DFT results

Al6LuTh (P-6m2), V_Al⁰ (12-fold site), periodic cell with 24 atoms; r²SCAN; mean outward shift of the defect site's first shell of neighbours: -0.004 Å; largest shift of a host atom: 0.045 Å